DFT results

At the optB88-vdW//rev-vdW-DF2 level, the reaction 13 NiSi2(s) + Ni(acac)2(g) → 14 NiSi(s) + 2 SiO2(s) + 10 SiC(s) + 7 H2(g) (acac: acetylacetonate) (remark: this method missed its lab check, putting depositions too far uphill) shows a reaction energy from total electronic energies of -16.66 eV, a ΔG_rxn (200 °C, each gas at 1 bar) of -20.26 eV, a ΔG_rxn (300 °C, each gas at 1 bar) of -20.69 eV and a ΔG_rxn (400 °C, each gas at 1 bar) of -21.13 eV.
According to rev-vdW-DF2, the reaction Ir(EtCp)(chd)(g) + 69/2 O3(g) → Ir(s) + 13 CO2(g) + 69/2 O2(g) + 17/2 H2O(g) (chd: 1,3-cyclohexadiene) (remark: this method missed its lab check, putting depositions too far uphill) has a reaction energy from total electronic energies of -117.37 eV, a ΔG_rxn (200 °C, each gas at 1 bar) of -131.08 eV, a ΔG_rxn (300 °C, each gas at 1 bar) of -134.06 eV and a ΔG_rxn (400 °C, each gas at 1 bar) of -136.97 eV.
At the rev-vdW-DF2 level, the reaction Co(CO)3(NO)(g) + 2 SiH3CH3(g) → CoSi2(s) + HCN(g) + 4 CO(g) + 11/2 H2(g) (remark: this method missed its lab check, putting depositions too far uphill) shows a reaction energy from total electronic energies of 3.33 eV, a ΔG_rxn (200 °C, each gas at 1 bar) of -1.87 eV, a ΔG_rxn (300 °C, each gas at 1 bar) of -2.78 eV and a ΔG_rxn (400 °C, each gas at 1 bar) of -3.70 eV.
According to r2SCAN+rVV10//rev-vdW-DF2, the reaction Ni(dmap)2(g) + H2(g) → Ni(s) + 2 CH3CHCHN(CH3)CH3(g) + 2 H2O(g) (dmap: 1-dimethylamino-2-propoxide) (remark: this method missed its lab check, putting depositions too far uphill) has a reaction energy from total electronic energies of 0.47 eV, a ΔG_rxn (200 °C, each gas at 1 bar) of -1.67 eV, a ΔG_rxn (300 °C, each gas at 1 bar) of -2.11 eV and a ΔG_rxn (400 °C, each gas at 1 bar) of -2.54 eV.
According to r2SCAN+rVV10//rev-vdW-DF2, the reaction TiCpCl3(g) + 7/2 SiH3N(CH3)2(g) → TiSi2(s) + 7/2 CH3NCH2(g) + 3/2 SiCl2(g) + 5/2 C2H4(g) + 9/2 H2(g) (remark: this method missed its lab check, putting depositions too far uphill) has a reaction energy from total electronic energies of 8.79 eV, a ΔG_rxn (200 °C, each gas at 1 bar) of 3.32 eV, a ΔG_rxn (300 °C, each gas at 1 bar) of 2.31 eV and a ΔG_rxn (400 °C, each gas at 1 bar) of 1.29 eV.
According to optB88-vdW//rev-vdW-DF2, the reaction 2 Ir(acac)3(g) + 9 Al(N(CH3)2)3(g) → Ir2Al9(s) + 15 CH3NCH2(g) + 12 C2H4(g) + 12 HCN(g) + 12 CO(g) + 45/2 H2(g) + 6 CH4(g) (acac: acetylacetonate) (remark: this method missed its lab check, putting depositions too far uphill) has a reaction energy from total electronic energies of 61.13 eV, a ΔG_rxn (200 °C, each gas at 1 bar) of 3.28 eV, a ΔG_rxn (300 °C, each gas at 1 bar) of -6.91 eV and a ΔG_rxn (400 °C, each gas at 1 bar) of -17.09 eV.
At the optB88-vdW//rev-vdW-DF2 level, the reaction Rh(EtCp)(CO)2(g) + 41/2 H2O2(g) → Rh(s) + 9 CO2(g) + 25 H2O(g) (remark: this method missed its lab check, putting depositions too far uphill) shows a reaction energy from total electronic energies of -63.80 eV, a ΔG_rxn (200 °C, each gas at 1 bar) of -72.05 eV, a ΔG_rxn (300 °C, each gas at 1 bar) of -73.68 eV and a ΔG_rxn (400 °C, each gas at 1 bar) of -75.26 eV.
According to rev-vdW-DF2, the reaction Ti(N(CH3)2)3Cp(g) + Al(CH3)3(g) → TiAl(s) + 15/4 C2H4(g) + 3 HCN(g) + 7/2 CH4(g) (remark: this method missed its lab check, putting depositions too far uphill) has a reaction energy from total electronic energies of 6.26 eV, a ΔG_rxn (200 °C, each gas at 1 bar) of 0.01 eV, a ΔG_rxn (300 °C, each gas at 1 bar) of -1.17 eV and a ΔG_rxn (400 °C, each gas at 1 bar) of -2.34 eV.
According to RPBE//rev-vdW-DF2, the reaction Ru(C2H5)Cp(CO)2(g) + 5 NH3(g) → Ru(s) + C2H4(g) + 5 HCN(g) + 2 CO(g) + 8 H2(g) (remark: this method missed its lab check, putting depositions too far uphill) has a reaction energy from total electronic energies of 11.76 eV, a ΔG_rxn (200 °C, each gas at 1 bar) of 3.18 eV, a ΔG_rxn (300 °C, each gas at 1 bar) of 1.81 eV and a ΔG_rxn (400 °C, each gas at 1 bar) of 0.43 eV.
According to optB88-vdW//rev-vdW-DF2, the net ALD reaction TiI4(g) + 4/3 SiH3N(CH3)2(g) → TiSi(s) + 8/3 HI(g) + 4/3 HN(CH3)2(g) + 1/3 SiI4(g) (remark: this method missed its lab check, putting depositions too far uphill) has a reaction energy from total electronic energies of 2.65 eV, a ΔG_rxn (200 °C, each gas at 1 bar) of 1.51 eV, a ΔG_rxn (300 °C, each gas at 1 bar) of 1.28 eV and a ΔG_rxn (400 °C, each gas at 1 bar) of 1.06 eV.
According to rev-vdW-DF2, the reaction 2 Ta(CH3)3Cl2(g) + 26/7 [AlH(CH3)2]2(g) → Ta2Al(s) + 17/7 Al(CH3)3(g) + 43/14 Al(CH3)2Cl(g) + 13/14 AlH(CH3)Cl(g) + 13/2 CH4(g) (remark: this method missed its lab check, putting depositions too far uphill) has a reaction energy from total electronic energies of -4.73 eV, a ΔG_rxn (200 °C, each gas at 1 bar) of -9.04 eV, a ΔG_rxn (300 °C, each gas at 1 bar) of -9.97 eV and a ΔG_rxn (400 °C, each gas at 1 bar) of -10.88 eV.
According to optB88-vdW//rev-vdW-DF2, the reaction MoBr4(g) + 2 Si2H6(g) → MoSi2(s) + 2 SiBr2(g) + 6 H2(g) (remark: this method missed its lab check, putting depositions too far uphill) has a reaction energy from total electronic energies of -1.01 eV, a ΔG_rxn (200 °C, each gas at 1 bar) of -3.86 eV, a ΔG_rxn (300 °C, each gas at 1 bar) of -4.39 eV and a ΔG_rxn (400 °C, each gas at 1 bar) of -4.92 eV.
According to r2SCAN+rVV10//rev-vdW-DF2, the reaction Pt(MeCp)(CH3)3(g) + SiH3CH3(g) → PtSi(s) + cyclo[C(CH2)CHCHCHCH](g) + 2 C2H4(g) + 4 H2(g) (remark: this method missed its lab check, putting depositions too far uphill) has a reaction energy from total electronic energies of 1.47 eV, a ΔG_rxn (200 °C, each gas at 1 bar) of -2.06 eV, a ΔG_rxn (300 °C, each gas at 1 bar) of -2.66 eV and a ΔG_rxn (400 °C, each gas at 1 bar) of -3.27 eV.
At the RPBE//rev-vdW-DF2 level, the reaction Ni(Me-amd)2(g) + 2 SiH3N(CH3)2(g) → NiSi2(s) + 2 CH3NC(CH3)NCH2(g) + 2 CH3NCH2(g) + 5 H2(g) (Me-amd: N,N'-dimethylacetamidinate) (remark: this method missed its lab check, putting depositions too far uphill) shows a reaction energy from total electronic energies of 2.90 eV, a ΔG_rxn (200 °C, each gas at 1 bar) of -1.56 eV, a ΔG_rxn (300 °C, each gas at 1 bar) of -2.32 eV and a ΔG_rxn (400 °C, each gas at 1 bar) of -3.09 eV.
According to optB88-vdW//rev-vdW-DF2, the reaction 3/2 Mo(s) + MoOCl4(g) → 2 MoCl2(s) + 1/2 MoO2(s) (remark: this method missed its lab check, putting depositions too far uphill) has a reaction energy from total electronic energies of -3.24 eV, a ΔG_rxn (200 °C, each gas at 1 bar) of -2.06 eV, a ΔG_rxn (300 °C, each gas at 1 bar) of -1.83 eV and a ΔG_rxn (400 °C, each gas at 1 bar) of -1.60 eV.
According to r2SCAN+rVV10//rev-vdW-DF2, the reaction 2 Co(iPr-dad)2(g) + 9 AlH3(N(CH3)3)(g) → Co2Al9(s) + 9 N(CH3)3(g) + 12 C2H4(g) + 8 HCN(g) + 35/2 H2(g) (iPr-dad: 1,4-diisopropyl-1,4-diazabutadiene) (remark: this method missed its lab check, putting depositions too far uphill) has a reaction energy from total electronic energies of 21.54 eV, a ΔG_rxn (200 °C, each gas at 1 bar) of -5.66 eV, a ΔG_rxn (300 °C, each gas at 1 bar) of -10.67 eV and a ΔG_rxn (400 °C, each gas at 1 bar) of -15.70 eV.
At the RPBE//rev-vdW-DF2 level, the reaction Co(CO)3(NO)(g) → Co(s) + 3 CO(g) + NO(g) (remark: this method missed its lab check, putting depositions too far uphill) shows a reaction energy from total electronic energies of 3.52 eV, a ΔG_rxn (200 °C, each gas at 1 bar) of 1.32 eV, a ΔG_rxn (300 °C, each gas at 1 bar) of 0.90 eV and a ΔG_rxn (400 °C, each gas at 1 bar) of 0.49 eV.
At the RPBE//rev-vdW-DF2 level, the reaction Ir(Me-amd)(CO)2(g) + SiH3CH3(g) → IrSi(s) + 3/2 CH3CHNCH3(g) + 1/2 CH2NH(g) + 2 CO(g) + 3/2 H2(g) (Me-amd: N,N'-dimethylacetamidinate) (remark: this method missed its lab check, putting depositions too far uphill) shows a reaction energy from total electronic energies of 1.03 eV, a ΔG_rxn (200 °C, each gas at 1 bar) of -1.39 eV, a ΔG_rxn (300 °C, each gas at 1 bar) of -1.84 eV and a ΔG_rxn (400 °C, each gas at 1 bar) of -2.28 eV.
According to rev-vdW-DF2, the reaction 3 MoH2Cp2(g) + 1/3 Si3H8(g) → Mo3Si(s) + 6 CpH(g) + 4/3 H2(g) (remark: this method missed its lab check, putting depositions too far uphill) has a reaction energy from total electronic energies of -0.87 eV, a ΔG_rxn (200 °C, each gas at 1 bar) of -3.73 eV, a ΔG_rxn (300 °C, each gas at 1 bar) of -4.36 eV and a ΔG_rxn (400 °C, each gas at 1 bar) of -4.97 eV.
At the r2SCAN+rVV10//rev-vdW-DF2 level, the reaction Mo(s) + MoI4(g) → 2 MoI2(s) (remark: this method missed its lab check, putting depositions too far uphill) shows a reaction energy from total electronic energies of -2.69 eV, a ΔG_rxn (200 °C, each gas at 1 bar) of -1.49 eV, a ΔG_rxn (300 °C, each gas at 1 bar) of -1.26 eV and a ΔG_rxn (400 °C, each gas at 1 bar) of -1.03 eV.
According to rev-vdW-DF2, the reaction MoO2I2(g) + 3 HCOOH(g) → Mo(s) + 3 CO2(g) + 2 H2O(g) + 2 HI(g) (remark: this method missed its lab check, putting depositions too far uphill) has a reaction energy from total electronic energies of 0.62 eV, a ΔG_rxn (200 °C, each gas at 1 bar) of -1.36 eV, a ΔG_rxn (300 °C, each gas at 1 bar) of -1.72 eV and a ΔG_rxn (400 °C, each gas at 1 bar) of -2.08 eV.
According to RPBE//rev-vdW-DF2, the reaction 3/2 MoSi2(s) + MoO2Cl2(g) → 1/2 Mo5Si3(s) + SiO2(s) + 1/2 SiCl4(g) (remark: this method missed its lab check, putting depositions too far uphill) has a reaction energy from total electronic energies of -3.18 eV, a ΔG_rxn (200 °C, each gas at 1 bar) of -2.50 eV, a ΔG_rxn (300 °C, each gas at 1 bar) of -2.37 eV and a ΔG_rxn (400 °C, each gas at 1 bar) of -2.25 eV.
At the r2SCAN+rVV10//rev-vdW-DF2 level, the reaction 3 [AlCl3]2(g) + 1/2 [ScBr3]2(g) + 6 H2(g) → Al3Sc(s) + 3 AlBrCl2(g) + 12 HCl(g) (remark: this method missed its lab check, putting depositions too far uphill) shows a reaction energy from total electronic energies of 17.37 eV, a ΔG_rxn (200 °C, each gas at 1 bar) of 13.20 eV, a ΔG_rxn (300 °C, each gas at 1 bar) of 12.36 eV and a ΔG_rxn (400 °C, each gas at 1 bar) of 11.54 eV.
According to r2SCAN+rVV10//rev-vdW-DF2, the reaction 20 Mo(s) + Mo(CH2CHCH2)Cp(CO)2(g) → 10 Mo2C(s) + MoO2(s) + 5 H2(g) (remark: this method missed its lab check, putting depositions too far uphill) has a reaction energy from total electronic energies of -8.45 eV, a ΔG_rxn (200 °C, each gas at 1 bar) of -11.48 eV, a ΔG_rxn (300 °C, each gas at 1 bar) of -11.83 eV and a ΔG_rxn (400 °C, each gas at 1 bar) of -12.21 eV.